Calculated properties

Task: estimate the r2SCAN on HSE06 geometries result for the Al_Si-H_i associate in beta-silicon nitride (charge -1, spin 1/2, about Cs symmetry, nucleus: N with 3 Si at 1.74 Å, 2.51 Å from the atom with the most spin) (remark: this charge is never the stable one; in a test radical the isotropic part was over 25% off the all-electron value).
Answer: isotropic ¹⁴N hyperfine coupling a 5.49 MHz and axial ¹⁴N hyperfine coupling b (A∥ = a + 2b) 2.50 MHz

Q: What does r2SCAN on HSE06 geometries give for Ti_i in gallium nitride (charge +1, spin 3/2, about C3v symmetry, nucleus: N with 4 Ga at 1.96 to 2.03 Å and 1 Ti at 2.38 Å, 2.38 Å from the atom with the most spin, mean of 3 alike) (remark: the ground state is unsure; in a test radical the isotropic part was over 25% off the all-electron value)?
A: The isotropic ¹⁴N hyperfine coupling a is 5.30 MHz and the axial ¹⁴N hyperfine coupling b (A∥ = a + 2b) is 0.49 MHz.

Q: What does DD-PBE0 on HSE06 geometries give for interstitial C in wurtzite AlN (P63mc) (charge +1, spin 1/2, about Cs symmetry, nucleus: N with 4 Al at 1.86 to 1.91 Å, 3.73 Å from the atom with the most spin, mean of 2 alike)?
A: The isotropic ¹⁴N hyperfine coupling a is 3.90 MHz, the axial ¹⁴N hyperfine coupling b (A∥ = a + 2b) is 0.91 MHz and the net spin on the atom (in its Voronoi cell) is 0.015 electrons.